Computed values

r2SCAN meta-GGA gives a neutral germanium vacancy defect (Vac_Ge) in trigonal lanthanum borogermanate (P3₁) (Ge-rich) a defect formation energy of 8.2 eV.
r2SCAN meta-GGA gives rhombohedral Mg₂InAlO₅ (R3m) a net spin moment of 0.0 Bohr magnetons per atom.
r2SCAN meta-GGA gives orthorhombic NiIrSn₃ (Pnma) a volume per atom of 20 Å³ per atom.
a learned potential, in random cells that it relaxed and DFT didn't gives Hf6W3Mo2Re6Zn (R-3m) (pair: Mo Re) a MLIP ordering energy (MLIP-relaxed cells, no DFT relaxation) of -7 meV atom⁻¹.
r2SCAN meta-GGA gives tetragonal Ca₄UON₄ (I4/m) a volume per atom of 15 Å³ per atom.
r2SCAN meta-GGA gives monoclinic GeNb₂O₇ (C2) a ρ of 4.88 g/cm³, an energy relative to competing phases of 51 meV atom⁻¹ and a cohesion energy of 6.18 eV/atom.
r2SCAN+U gives orthorhombic Fe₃(BO₃)₂ (Pnnm) a net spin moment of 0.0 Bohr magnetons per atom.
In experiments on Ga2O3 (alpha, R-3c), the density is 6.44 g/cm³. In experiments on Ga2O3 (β, monoclinic, C2/m), the cohesive energy is 4.9031 eV per atom (0 K). r2SCAN+rVV10 gives Ga2O3 (P-3m1) a ρ of 5.61 g/cm³, an energy relative to competing phases of 169 meV atom⁻¹ and a cohesion energy of 4.90 eV/atom.
r2SCAN meta-GGA gives triclinic Mg₃Hf₅O₁₃ (P1̄) an incompressibility of 174 GPa.
r2SCAN meta-GGA gives RbBa4Nb13O22 (I4mm) a formation energy per atom of -2.7 eV/atom.
r2SCAN meta-GGA predicts that Mn3B (Cmcm) has a site magnetic moment (max.) of 2.94 μ_B, a spontaneous magnetization of 0.00 T, a Fermi-level spin polarization magnitude of 0.00 % and an E(lowest non-FM order) − E(FM) of -215 meV per magnetic atom.
r2SCAN+U predicts that orthorhombic V₂SiO₄ (Pnma) has a ρ of 4.16 g/cm³ and an energy relative to competing phases of 27 meV atom⁻¹.
r2SCAN meta-GGA predicts that a (011̄2) slab of trigonal Pt₂In₃ (P3̄m1) has a specific surface energy of 0.8 J m-2.
r2SCAN meta-GGA predicts that tetragonal Mg₄(SO₄)₃(SeO₄) (P4̄m2) has a ρ of 3.48 g/cm³, an energy relative to competing phases of 77 meV atom⁻¹ and a cohesion energy of 4.56 eV/atom.
r2SCAN+rVV10 gives triclinic Ba₁₉Se₂₁ (P1̄) an incompressibility of 38 GPa.
r2SCAN meta-GGA predicts that triclinic Nb₄O₉(O₂) (P1) has a ρ of 5.30 g/cm³ and a cohesion energy of 6.39 eV/atom.
DD-r2SCANH with spin-orbit coupling gives rhombohedral indium(III) oxide (R3̄m) an Eg^dir − Eg (DD-r2SCANH) of 0.00 eV.
r2SCAN meta-GGA predicts that tetragonal Ru₂TaSn (I4/mmm) has an incompressibility of 244 GPa.
r2SCAN meta-GGA predicts that triclinic GdZn₇TiV₁₅O₄₈ (P1) (remark: the magnetic order is undecided) has a site magnetic moment (max.) of 6.84 μ_B, a spontaneous magnetization of 0.10 T and an E(lowest non-FM order) − E(FM) of 0.0 meV per magnetic atom.
r2SCAN meta-GGA predicts that monoclinic InAlI₃ (P2₁/c) has a shear modulus of 4 GPa and a Young modulus of 10 GPa.
r2SCAN meta-GGA gives hexagonal Ag₄Cd₂Al₃ (P6₃/mmc) a formation energy per atom of 0.0 eV/atom.
r2SCAN+rVV10 gives a (001) slab of triclinic LiCa₂IBr₂ClF (P1̄) a specific surface energy of 0.1 J m-2.
r2SCAN meta-GGA predicts that orthorhombic Sc₂Pt₈Si₃Bi₂ (Cmce) has a volume per atom of 18 Å³ per atom.
r2SCAN meta-GGA predicts that cubic Ag₃AlO₄ (P4̄3n) (remark: the magnetic order is undecided) has a net spin moment of 0.2 Bohr magnetons per atom.
HSE06 hybrid DFT predicts that rhombohedral Li₈Sr₂Al₂Sb₂Se₅ (R3̄m) has a calculated Eg^dir of 2.24 eV and a calculated fundamental gap including spin–orbit effects of 1.51 eV.
r2SCAN+rVV10, with faces that a learned potential relaxed and DFT didn't gives orthorhombic HfSnSeS₂ (Pnma) a 5 nm particle formation energy from slabs optimized with a machine learning potential rather than DFT of -1.189 eV/atom.
As measured, SnS2 (P-3m1) has a band gap of 2.1 eV (n-type). DD-RSH-CAM with spin-orbit coupling predicts that cubic tin disulfide (Fd3̄m) has a calculated band gap Eg of 2.4 eV.
r2SCAN+rVV10, without spin-orbit coupling, averaged at 300 K, over all directions predicts that orthorhombic PrLuO₃ (Pnma) has a ⟨mh*⟩ of 2.06 m0.
r2SCAN+rVV10 predicts that monoclinic Sc₂HfSe₅ (C2/m) has a ρ of 5.55 g/cm³, an energy relative to competing phases of 34 meV atom⁻¹ and a cohesion energy of 5.36 eV/atom.
r2SCAN+rVV10 gives monoclinic CdSnO₂(OH)₂ (C2/m) an incompressibility of 105 GPa.
r2SCAN+U+rVV10 gives orthorhombic Ni(BF₄)F (Pnma) a ρ of 3.23 g/cm³ and an energy relative to competing phases of 49 meV atom⁻¹.
r2SCAN meta-GGA gives a (0001) slab of hexagonal Fe₃AlTe₂ (P6₃/mmc) an E_vac − EF of 4.7 eV.